Simulation summary

We ran PBEsol+DMFT on intermetallic MoV2 in Fd-3m and found that its largest lasting moment of a d shell in the paramagnet is 0.096 μB, its largest instantaneous moment of a d shell is 1.863 μB and its mass enhancement of the quasiparticles is 1.206.
We ran PBEsol+DMFT on intermetallic MnCo4Pd in P2/m and found that its largest lasting moment of a d shell in the paramagnet is 3.636 μB and its largest instantaneous moment of a d shell is 3.775 μB.
When intermetallic TiRh2Zn in P4/mmm is calculated with PBEsol+DMFT, the largest lasting moment of a d shell in the paramagnet is 0.084 μB, the largest instantaneous moment of a d shell is 1.532 μB and the mass enhancement of the quasiparticles is 1.118.
We ran PBEsol+DMFT on Mn2OsSi (manganese osmium silicide) in Pmmm (+1.2% biaxial strain in the (100) plane) and found that its largest lasting moment of a d shell in the paramagnet is 2.630 μB and its largest instantaneous moment of a d shell is 2.991 μB.